freestanding HfO₂ membrane with (1̄11) faces and 6 cation layers, derived from the monoclinic P21/c polymorph, bare, defects per 44 Å²: 1 Ca on Hf and 1 V_O, dopant position: cation layer 1 (surface); r²SCAN on r²SCAN+rVV10 geometries (remark: not checked against measurements); solution energy (taking up rock-salt CaO and giving off monoclinic HfO2): -0.648 eV per Ca; vacuum-level step change ΔΔE_vac (doped minus undoped, dopant side minus opposite side): -0.91 eV